KCrSbAsS7 (space group P1) / DFT-PBEsol (remark: doubtful: the cell and its end members may not have kept one structure) / KCrAs2S7–KCrSb2S7 mixing energy (C2 endmembers as reference): -13.62 meV per atom